{"formula": "Ti2V5Mo2", "sg": "C2/m", "xc": "r²SCAN", "mean Bader basin volume (Ti) [Å³]": 11.7, "mean Bader basin volume (V) [Å³]": 14.4, "mean Bader basin volume (Mo) [Å³]": 19.2}
{"formula": "LaSc2Zn3", "sg": "P4/mmm", "xc": "r²SCAN", "interband ε2 (0.5 eV)": 73, "interband ε2 (0.75 eV)": 27, "interband ε2 (1 eV)": 22, "interband ε2 (1.25 eV)": 23, "interband ε2 (1.5 eV)": 21, "interband ε2 (2 eV)": 19}
{"formula": "W5N6", "sg": "P63/mcm", "xc": "r²SCAN", "bulk modulus [GPa]": 353}
{"formula": "V2MnIr", "sg": "F-43m", "xc": "r²SCAN", "permittivity at 633 nm (ε1)": 20, "permittivity at 633 nm (ε2)": 40}
{"formula": "Fr2NpCl6", "sg": "Fm-3m", "xc": "r2SCAN+rVV10 shifted to the HSE06 gap", "onset of direct absorption at 10 per μm [eV]": 5.12, "direct absorption at 589 nm [per μm]": 0.00, "efficiency of an ideal solar cell 0.5 μm thick by direct absorption [%]": 0.2}
{"formula": "LaZnInSe3", "sg": "P21/m", "xc": "r2SCAN+rVV10", "band centre from the valence band top (filled shells, In 5s) [eV]": -2.91, "electrons per atom (filled shells, In 5p)": 1.1, "electrons per atom (filled shells, Se 4p)": 4.8, "band centre from the valence band top (filled shells, Se 4p) [eV]": -2.37}
{"formula": "AgNpTiO6", "sg": "P-31c", "xc": "r²SCAN", "mean electron mass [m_e]": 19.00}
{"formula": "Ni3V(PO4)4", "sg": "Pm", "xc": "r2SCAN+U", "field gradient Vzz (V) [×10²¹ V/m²]": 6.95, "field gradient's asymmetry (V)": 0.80, "quadrupole coupling size (V) [MHz]": 8.74, "highest NQR line (V) [MHz]": 1.75}
{"formula": "orthorhombic CrVO4", "sg": "Cmcm", "xc": "r2SCAN+U", "mean Bader basin volume (Cr) [Å³]": 7.7, "mean Bader basin volume (V) [Å³]": 7.6, "mean Bader basin volume (O) [Å³]": 13.5}
{"formula": "FeCoIrAl", "sg": "F-43m", "xc": "r²SCAN", "permittivity at 633 nm (ε1)": 21, "permittivity at 633 nm (ε2)": 23}
{"formula": "MoPd2Pt3", "sg": "Cmmm", "xc": "r²SCAN", "resistivity times mean free path along worst axis [×10⁻¹⁶ Ω m²]": 16.2}
{"formula": "Sc2ZrRu", "sg": "Imm2", "xc": "r²SCAN", "electrons per atom (filled shells, Sc 3d)": 1.8, "band centre from the Fermi level (filled shells, Sc 3d) [eV]": -1.46, "electrons per atom (filled shells, Zr 4d)": 3.2, "band centre from the Fermi level (filled shells, Zr 4d) [eV]": -1.72, "electrons per atom (filled shells, Ru 4d)": 7.5, "band centre from the Fermi level (filled shells, Ru 4d) [eV]": -2.34}